DFT results

With HSE06, we obtain for AlSiO3 (P-31m) an energy of formation of -2.81 eV per atom.
Calculations on monoclinic Li₂O₃Pd (C2/m, no. 12) with r²SCAN yield an energy of formation of -1.44 eV per atom.
With r2SCAN+rVV10, we obtain for rhombohedral CeNPSn (R3̄m, no. 166) an energy of formation of -1.06 eV per atom.
With r²SCAN, we obtain for hexagonal MgTlY (P6₃/mmc, no. 194) an energy of formation of -0.39 eV per atom.
Calculations on tetragonal LaMn₄Si₄Y₃ (P4mm, no. 99) with r²SCAN yield an energy of formation of -0.65 eV per atom.
With r²SCAN, we obtain for tetragonal InSe₄Y₈ (I4/m, no. 87) an energy of formation of -1.27 eV per atom.
With r²SCAN, we obtain for orthorhombic Co₂Lu₂Zn (Cmmm, no. 65) an energy of formation of -0.21 eV per atom.
Calculations on rhombohedral MgRh₄Sc₃ (R3̄m, no. 166) with r²SCAN yield an energy of formation of -0.98 eV per atom.
With r²SCAN, we obtain for La2Zr2O5Se2 (I4/mmm) an energy of formation of -3.33 eV per atom.
Calculations on Y2SiSe (Cmcm) with r²SCAN yield an energy of formation of -1.48 eV per atom.
Experimentally, CaTe (Fm-3m) has a formation enthalpy of -263.6 kJ/mol, or -1.366 eV/atom (B1, 298.15 K). With PBE0, we obtain for rock-salt CaTe (Fm-3m) an energy of formation of -1.87 eV per atom.
Calculations on orthorhombic Cd₃SSe₂ (Cmc2₁, no. 36) with r2SCAN+rVV10 yield an energy of formation of -0.74 eV per atom.
With r²SCAN, we obtain for Hf2TiO6 (C2/c) an energy of formation of -3.59 eV per atom.
Calculations on HfCoSn (P-62m) with r²SCAN yield an energy of formation of -0.38 eV per atom.
Calculations on hexagonal CCdTi₂ (P6₃/mmc, no. 194) with PBEsol yield an energy of formation of -0.60 eV per atom.
With r2SCAN+rVV10, we obtain for tetragonal GaInMgS₄ (I4̄, no. 82) an energy of formation of -1.03 eV per atom.